Calculated properties

Task: estimate the GW (G0W0 from HSE06) result for rhombohedral Mg2GaBiO6 in R3, no. 146 (-4.5% isotropic strain within the (10-10) plane).
Answer: calculated VBM–CBM gap 3.69 eV

Q: What does LDA+SOC give for tetragonal AuIn2AsTe2 in I-4m2, no. 119?
A: The frequency of the lowest Γ-point optical mode (negative values denote imaginary frequencies) is 24.42 cm-1.

Q: What does DFT (PBEsol) give for Zr3Sc3Ru2Rh4 in I4/mmm?
A: The elastic modulus C33 is 264.2 GPa, the elastic modulus C44 is 60.41 GPa, the VRH Poisson's ratio is 0.337, the longitudinal sound velocity vl (polycrystalline) is 5.474 km/s, the transverse elastic wave velocity in the polycrystal is 2.712 km/s and the θD from elastic constants is 355.1 K.

Task: estimate the DFT (PBEsol) result for trigonal MgAu2ZnGa in P3m1, no. 156.
Answer: elastic modulus C33 217.6 GPa, elastic modulus C44 9.77 GPa, VRH Poisson's ratio 0.387, longitudinal sound velocity vl (polycrystalline) 3.489 km/s, transverse elastic wave velocity in the polycrystal 1.500 km/s and θD from elastic constants 192.5 K

Task: estimate the r2SCAN+D3(BJ) result for trigonal ordered Ge0.5Sn0.5S1.5Te0.5 in P3m1, no. 156 (-1.5% equibiaxial strain in (0001), other strain components zero).
Answer: density of electronic states g(E) within roughly 0.2 eV on either side of the Fermi level 0.303 states/eV per atom, ΔE vs. the undeformed cell 5.024 meV per atom and average in-plane stress (tensile positive) -2.421 GPa

Q: What does DFT (r2SCAN) give for tetragonal ScPd5P in P4/mmm, no. 123?
A: The calculated VBM–CBM gap is 0.00 eV.

Q: What does DFT (r2SCAN) give for Mg4Bi2O in I4/mmm?
A: The frequency of the lowest Γ-point optical mode (negative values denote imaginary frequencies) is 65.55 cm-1.

Task: estimate the PET-MAD-S 1.6 (machine-learned potential) result for monoclinic Ag2CdThTe4 in P2/m, no. 10.
Answer: V/N 29.3 Å³ per atom

Q: What does hybrid DFT (HSE06) give for AuSbO2 in P21/m (remark: doubtful: it relaxed to a cell whose proportions differ from the given one's by over 8%)?
A: The formation energy from the elements is -0.68 eV/atom.

Task: estimate the vdW-DF-cx result for tetragonal Zr2Ru in I4/mmm, no. 139.
Answer: V/N 18.5 Å³ per atom

Task: estimate the r2SCAN+D4 result for orthorhombic LiHSe in Ama2, no. 40 (remark: without LO-TO splitting).
Answer: highest phonon wavenumber at q = 0 (without LO–TO splitting) 2379 cm-1

Q: What does HISS give for monoclinic Mg3Nb2O8 in C2/m, no. 12 (uniaxial [001] strain of -1.5%) (remark: without LO-TO splitting)?
A: The highest phonon wavenumber at q = 0 (without LO–TO splitting) is 900 cm-1.

Q: What does DFT (PBEsol) give for monoclinic Na2Cu2HfTe4 in C2/m, no. 12?
A: The density of electronic states g(E) within roughly 0.2 eV on either side of the Fermi level is 0.117 states/eV per atom, the Voigt–Reuss–Hill shear modulus is 13.16 GPa, the modulus of elasticity (Hill average) is 35.21 GPa, the VRH Poisson's ratio is 0.338, the longitudinal sound velocity vl (polycrystalline) is 2.893 km/s and the transverse elastic wave velocity in the polycrystal is 1.432 km/s.

Task: estimate the DFT-LDA result for orthorhombic Hf2Nb2CN3 in Pmmm, no. 47.
Answer: V/N 10.9 Å³ per atom

Q: What does DFT (PBEsol) give for Cd2MgSTe2 in Cm?
A: The formation energy from the elements is -0.62 eV/atom.

Q: What does DFT (r2SCAN) give for cubic ordered Si0.75Ge0.25C in P-43m, no. 215?
A: The Voigt–Reuss–Hill shear modulus is 192.3 GPa, the modulus of elasticity (Hill average) is 446.0 GPa, the highest Γ-point phonon frequency of the simulation cell is 819.3 cm-1, the mixing energy relative to SiC and GeC in the F-43m structure is 5.812 meV per atom, the VRH Poisson's ratio is 0.160 and the Vickers hardness (empirical model) is 29.04 GPa.